First-principles data

Task: estimate the r2SCAN result for Sn3SiSe5O3 in C2, No. 5.
Answer: E_f -0.52 eV atom⁻¹

Task: estimate the HSE06 result for the scandium indium gallium nitride Sc2In2GaN5 in Immm, No. 71.
Answer: E_f -0.68 eV atom⁻¹

Task: estimate the rVV10 result for a sheet of AgBrCl in P21/m (1 layer).
Answer: E_f -0.42 eV atom⁻¹

Task: estimate the TM result for a sheet of CdMn2Br6 in C2/m (1 layer) (remark: doubtful: it includes the strain energy of another functional's geometry).
Answer: E_f -1.01 eV atom⁻¹

Q: What does PBEsol give for BaLaAl2Ge2 in P-3m1?
A: The E_f is -0.60 eV atom⁻¹.

Q: What does HSE06 give for the tin titanium oxide Sn2TiO4 in P42/mbc, No. 135 (remark: doubtful: it includes the strain energy of another functional's geometry)?
A: The E_f is -2.11 eV atom⁻¹.

Task: estimate the PBEsol result for intermetallic Zr2AgZn6 in P6/mmm, No. 191.
Answer: E_f -0.21 eV atom⁻¹

Q: What does PBEsol give for Al4B4N7P in Pm?
A: The E_f is -0.84 eV atom⁻¹.

Task: estimate the vdW-DF2 result for Sr4SnS5 in I4/m.
Answer: E_f -2.24 eV atom⁻¹

Q: What does N12 give for TaNb2Ru3GeSi2 in Amm2?
A: The E_f is -0.71 eV atom⁻¹.

Q: What does HSE06 give for SrCaInN in Cmcm (remark: doubtful: it includes the strain energy of another functional's geometry)?
A: The E_f is -0.61 eV atom⁻¹.

Q: What does r2SCAN give for intermetallic Sr4Ca2Pt3Li3 in P1, No. 1?
A: The E_f is -0.53 eV atom⁻¹.

Task: estimate the HSE06 result for the palladium niobium telluride PdNb2Te6 in C2/m, No. 12 (remark: doubtful: it includes the strain energy of another functional's geometry).
Answer: E_f -0.53 eV atom⁻¹

Task: estimate the LDA result for the tin nickel sulfide SnNi2S3 in P-3m1, No. 164 (remark: doubtful: it includes the strain energy of another functional's geometry).
Answer: E_f -0.58 eV atom⁻¹

Q: What does HSE06 give for intermetallic Pt3Cu2 in R-3m, No. 166 (remark: doubtful: it includes the strain energy of another functional's geometry)?
A: The E_f is -0.19 eV atom⁻¹.

Q: What does PET-OMAD-S (machine-learned potential) give for intermetallic Y6Cu2ZnAg3 in I4mm, No. 107?
A: The E_f is -0.30 eV atom⁻¹.

Task: estimate the SOGGA result for La5IrGa2 in Pbam (remark: doubtful: it includes the strain energy of another functional's geometry).
Answer: E_f -0.46 eV atom⁻¹

Q: What does PBEsol give for stage-1 LiC6?
A: The E_f is -0.05 eV atom⁻¹.

Task: estimate the HSE06 result for the scandium palladium oxide Sc3PdO in Cmcm, No. 63 (remark: doubtful: it includes the strain energy of another functional's geometry).
Answer: E_f -1.67 eV atom⁻¹

Q: What does PBEsol give for Nb12Se3S in Fm-3, No. 202?
A: The E_f is -0.26 eV atom⁻¹.

Q: What does MS-PBEl give for Fe5Ga2Al in I4/mmm (remark: doubtful: it includes the strain energy of another functional's geometry)?
A: The E_f is -0.12 eV atom⁻¹.

Task: estimate the PBEsol result for the barium yttrium copper selenide BaYCuSe3 in P21/m, No. 11.
Answer: E_f -1.59 eV atom⁻¹

Q: What does HSE06 give for BeZn4S5 in R3m?
A: The E_f is -0.98 eV atom⁻¹.

Task: estimate the rVV10 result for Ca2HgBr6 in C2/m.
Answer: E_f -1.78 eV atom⁻¹

When SnS2 (P-3m1) is measured, the formation enthalpy is -154 kJ/mol, or -0.532 eV/atom (298 K).
Q: What does PBEsol give for the tin sulfide SnS2 in Pa-3, No. 205?
A: The E_f is -0.22 eV atom⁻¹.

Q: What does PBEsol give for the zirconium titanium niobium nitride Zr2Ti4NbN7 in R-3m, No. 166?
A: The E_f is -1.79 eV atom⁻¹.

Q: What does PBEsol give for the titanium vanadium molybdenum nitride TiVMo2N4 in P-6m2, No. 187?
A: The E_f is -1.07 eV atom⁻¹.

Task: estimate the r2SCAN+SOC result for Ba2Pt in R-3m.
Answer: E_f -0.67 eV atom⁻¹

Task: estimate the MS-B86bl result for NbPo2H in R3m (remark: doubtful: it includes the strain energy of another functional's geometry).
Answer: E_f -0.22 eV atom⁻¹

When Ag3Sn (Pmmn) is measured, the formation enthalpy is -16.7 kJ/mol, or -0.0433 eV/atom (ε, 298 K, nominal composition Ag0.744Sn0.256, tin solution calorimetry).
Task: estimate the PET-MAD-S 1.6 (machine-learned potential) result for ε-Ag3Sn in Pmmn.
Answer: E_f 0.03 eV atom⁻¹

Q: What does PBEsol give for the indium hafnium zirconium nitride InHfZr4N4 in Cm, No. 8?
A: The E_f is -1.02 eV atom⁻¹.

Q: What does PET-OMat-S (machine-learned potential) give for the nickel germanide NiGe4 in P4/nbm, No. 125?
A: The E_f is -0.03 eV atom⁻¹.